beryllium telluride (BeTe) (P42/mnm) | MS-B86bl | computed lowest direct bandgap 2.533 eV; vs expt.: BeTe (zinc blende, F-43m): smallest direct gap 4.1 eV (300 K, optical reflection)